DFT results

Crystal, Method, Remark, Result
"one nickel atom on an unsupported hexagonal BN monolayer with a 21.8° tilt boundary of five- and seven-membered rings, with B-B bonds", RPBE on r2SCAN+rVV10 geometries, not checked against measurements, "Eb(top→bottom) through the sheet, referenced to the landing site 1.72 eV; permeation barrier through the sheet from the lower side, relative to the adsorption site where the atom lands 1.09 eV"
"one vanadium atom on an unsupported, defect-free monolayer of 1H-WS2", RPBE on r2SCAN+rVV10 geometries, not checked against measurements; assumes that the spin changes freely, trans-sheet penetration energy barrier measured from the as-landed position 3.17 eV